DFT results

According to PET-MAD-S 1.6 (machine-learned potential), MgCdZnTe2Se (space group C2, no. 5) has an atomic volume of 30 Å3/atom. At the DFT-r2SCAN level, ordered Sc0.4In0.4Ga0.2N (space group R-3m, no. 166) shows a calculated minimum vertical band gap of 2.196 eV. At the DFT-PBEsol level, BaAu2ZnIn (space group F222, no. 22) shows a calculated E_gap of 0.0 eV. According to HISS+SOC, ordered Mg0.5Zn1.5Pd (space group P6/mmm, no. 191) has an electronic density of states near the Fermi level (within about 0.2 eV) of 0.297 states/eV per atom. According to DFT-r2SCAN, V2BC (space group Amm2) has a lowest optical-branch frequency at the BZ center (negative for an imaginary mode) of 263.7 cm-1. At the DFT-PBEsol level, TaNb2P3 (space group Imm2, no. 44) shows an atomic volume of 16 Å3/atom. According to vdW-DF3-opt2, VTa3 (space group P4/mmm, no. 123) (using the VW3 cell parameters) has an electronic density of states near the Fermi level (within about 0.2 eV) of 1.395 states/eV per atom and a Fermi velocity averaged over the Fermi surface of 4.798 10⁵ m/s. At the r²SCAN+D3(BJ) level, BeBr2 (space group Ibam, no. 72) shows a calculated E_gap of 5.9 eV. At the DFT-r2SCAN level, HfNb2N (space group P4/nmm, no. 129) (+1% (001) biaxial strain) shows a lowest optical-branch frequency at the BZ center (negative for an imaginary mode) of 73.19 cm-1. Measurements on Li2O (Fm-3m) find a band gap of 8.0 eV (single crystal). According to DD-RSH-CAM, Li2O (space group Fm-3m) has a calculated E_gap of 8.9 eV. At the DFT-PBEsol level, La2Co4ZnGe3 (space group P-4m2, no. 115) shows an elastic stiffness coefficient c33 of 159.0 GPa, an elastic stiffness coefficient c44 of 60.46 GPa, a ν (Hill average) of 0.367, a polycrystalline longitudinal sound velocity of 4.719 km/s, a v_t (polycrystal) of 2.161 km/s and a Debye characteristic temperature from elastic data of 286.2 K. According to SevenNet-l3i5 (machine-learned potential), Ga5B2As4Sb3 (space group R3m, no. 160) has a formation energy per atom of 0.0 eV/atom.